First-principles data

Compound	Space group	Case	Theory	Remark	Result
Rb2LiLuCl6	R-3m	-	HSE06 hybrid DFT	-	computed minimum direct energy gap 6.650 eV
BaSrHf₂O₆	No. 225	-	MACE-MPA-0 (machine-learned potential)	-	mean atomic volume 14.5 Å^3/atom
Bi3Sb	R3m	+1.5% biaxial strain in the (0001) plane, other dimensions held	PBEsol+D3(BJ)	without LO-TO splitting	top zone-centre optical mode 129 1/cm
HfZrV<sub>2</sub>Si<sub>4</sub>	Pm	in the HfZrTi<sub>2</sub>Si<sub>4</sub> lattice	DFT (PBE)	-	computed energy band gap 0.00 eV
HfSn	R-3m	-	DFT-LDA	doubtful: it includes the strain energy of another functional's geometry	total-energy difference E − E_P213 114.6 meV atom⁻¹
TiSnS<sub>4</sub>	P3m1	-0.75% uniaxial strain parallel to [11-20]	vdW-DF-C09	doubtful	electron effective mass 0.72 m_0
Mo<sub>4</sub>S<sub>5</sub>SeTe<sub>2</sub>	Cm	+0.75% (100) biaxial strain	rev-vdW-DF2	-	a-axis length 26.67 angstrom; lattice constant b 3.303 angstrom; lattice parameter c 5.687 angstrom; D<sub>calc</sub> 5.940 g cm⁻³; average distance from each atom to its closest neighbor 2.477 angstrom; minimum distance from Mo to its nearest neighbors 2.394 angstrom
Cs<sub>3</sub>Cr<sub>2</sub>O<sub>2</sub>F<sub>7</sub>	C2/c	-	PBE+U	-	a-axis length 6.422 angstrom; lattice constant b 11.11 angstrom; lattice parameter c 15.33 angstrom; lattice angle β of the conventional cell 90.60 deg